Computed values

crystal & symmetry & system & functional & remark & result \\
\hline
CaMg5SbAs3 & P3m1 & - & r2SCAN & - & electron effective mass in the lightest direction 0.28 m_e; electron effective mass in the heaviest direction 1.11 m_e; m*$_{DOS}$,e 1.57 m_e; energy separation to the next conduction band at the CBM 0.54 eV; minimum CB to CB+1 separation ΔE$_{min}$ around the CBM 0.15 eV; hole effective mass in the lightest direction 0.48 m_e \\
rutile-type IrO$_2$ & - & - & r2SCAN & - & net magnetic moment μ 0.0 μB per atom \\
CaZn(SeCN)4 & P1 & - & r2SCAN & - & average volume per atom 24 Å^3/atom \\
tetragonal Rb$_2$ZrBr$_2$Cl$_4$ & I4/m & - & r2SCAN, of the electrons alone, at long wavelengths & - & optical birefringence 0.049; refractive index 1.751 \\
rhombohedral Li$_2$Ca$_3$Ge$_2$Te$_6$ & R-3m & - & r2SCAN+rVV10 & without LO-TO splitting & top zone-centre optical mode 344 1/cm \\
hexagonal ZnAl & P6$_3$/mmc & - & r2SCAN & - & r2SCAN electron-phonon resistivity at 300 K in the lowest-resistivity direction 5.78 uOhm cm; r2SCAN electrical resistivity anisotropy ratio (max/min) 1.19; phonon-limited resistivity at 77 K from the Ziman formula (r2SCAN) 0.98 uOhm cm; r2SCAN phonon-limited TCR at 300 K 0.37 % per K; Drude relaxation time at 300 K (r2SCAN) 8.7 fs; plasma energy ħω_p (r2SCAN) 9.31 eV \\
BePd2S3 & I-4m2 & temperature: 300 & Boltzmann equation in r2SCAN & - & mean phonon thermal conductivity at 300 K calculated with the r2SCAN functional 39.7 W/(m K) \\
hexagonal Th$_3$Al$_2$Si$_3$H & P-62m & - & r2SCAN & - & average volume per atom 21 Å^3/atom \\